Computed values

O-covered TiN(111) (1 ML O in the sites the next N layer would occupy), 1/3 of the O carrying H, H2 adsorbed on a full inhibitor layer of trimethoxy(propyl)silane (bound by Si(nPr)(OMe)3 + H* → SiC5H13O2* + CH4O; 1.8 per nm²), 1.62 nm² periodic slab model by r²SCAN+rVV10 → nearest-neighbour distance from the molecule's H to surface O 2.58 Å, sum of the Bader net atomic charges over the adsorbed molecule 0.00 e
Cu2O(100) with 5.6 bridging OH per nm² (a model of copper's native oxide), H2O adsorbed on a full inhibitor layer of ethanol (bound by EtOH + OH* → C2H5O* + H2O; 5.6 per nm²), 1.43 nm² cell by r²SCAN+rVV10 → nearest-neighbour distance from the molecule's H to surface O 1.86 Å, sum of the Bader net atomic charges over the adsorbed molecule -0.02 e
amorphous SiO2 with 4.1×10¹⁴ OH/cm², tris(tert-butoxy)(hydroxy)silane adsorbed on a full inhibitor layer of (dimethylamino)trimethylsilane (bound by SiMe3(NMe2) + H* → SiC3H9* + C2H7N; 2.8 per nm²), less one molecule per cell,, 1.45 nm² periodic slab model by r²SCAN+rVV10 (remark: one patch of a glass that a learned potential made; the slab has a lower form) → nearest-neighbour distance from the molecule's H to surface O 1.84 Å, Δz of the precursor's Si from the undisturbed layer's top heavy atom, positive above it 1.2 Å, sum of the Bader net atomic charges over the adsorbed molecule -0.01 e
OH-terminated a-MoO3 (4.1 OH/nm²) as a model for molybdenum native oxide, H2 adsorbed on a full inhibitor layer of acetic acid (bound by AcOH + OH* → C2H3O2* + H2O; 4.1 per nm²), 1.46 nm² periodic slab model by r²SCAN+rVV10 (remark: one patch of a glass that a learned potential made; the reference surface relaxed to a lower form) → nearest-neighbour distance from the molecule's H to surface O 2.68 Å, sum of the Bader net atomic charges over the adsorbed molecule 0.00 e
amorphous HfO2 with 6.7×10¹⁴ OH/cm², H2O adsorbed on a full inhibitor layer of pivalic acid (bound by tBuCOOH + OH* → C5H9O2* + H2O; 3.3 per nm²), 1.19 nm² periodic slab model by r²SCAN+rVV10 (remark: includes a rearrangement of the surface; one patch of a glass that a learned potential made) → nearest-neighbour distance from the molecule's H to surface O 1.64 Å, maximum fractional increase in the molecule's O-H bond length upon adsorption 4 %, sum of the Bader net atomic charges over the adsorbed molecule 0.00 e
hydroxylated monoclinic ZrO2(-111), with 4.5 bridging OH per nm², carrying the product of O-H* + RuCpEt(CO)2 → O-RuEt(CO)2* + CpH, H2 adsorbed, 1.33 nm² periodic slab model by r²SCAN+rVV10 (remark: the reference surface relaxed to a lower form) → nearest-neighbour distance from the molecule's H to surface O 2.77 Å, sum of the Bader net atomic charges over the adsorbed molecule 0.00 e
amorphous Ta2O5 (4.7 OH per nm²) that has undergone O-H* + MoOF4 → O-MoOF3* + HF, H2 adsorbed, 1.27 nm² periodic slab model by r²SCAN+rVV10 (remark: one patch of a glass that a learned potential made; the precursor's own reaction is doubtful; the slab has a lower form) → nearest-neighbour distance from the molecule's H to surface O 2.80 Å, sum of the Bader net atomic charges over the adsorbed molecule 0.00 e
β-Si3N4(0001) with 6.0 OH and 6.0 NH per nm², carrying the product of O-H* + Mo(PhEt)2 → O-Mo(PhEt)(PhEt·H)*, H2 adsorbed, 1.50 nm² periodic slab model by r²SCAN+rVV10 (remark: the reference surface relaxed to a lower form; the slab has a lower form) → nearest-neighbour distance from the molecule's H to surface O 2.59 Å, sum of the Bader net atomic charges over the adsorbed molecule 0.00 e